NiCo2Si6(11-20) surface (P-3m1), film 7.5 angstroms in thickness; r²SCAN; mean distance to the nearest neighbour: 2.292 Å; distance between the film's outermost nuclei: 5.791 Å; shortest distance between two atoms: 2.257 Å
rock-salt ZnO(001) surface, film 8.5 angstroms in thickness; WC; electron affinity: 4.41 eV; vs experimental value: ZnO (P63mc): electron affinity 4.35 eV (approximate)
9R-ZnS(11-20) surface, film 7.6 angstroms in thickness; GGA-PBEsol; surface energy: 0.48 J/m²
Al2GaP2As (P3m1); PW91 (remark: doubtful: it includes the strain energy of another functional's geometry); formation energy: -0.55 eV per atom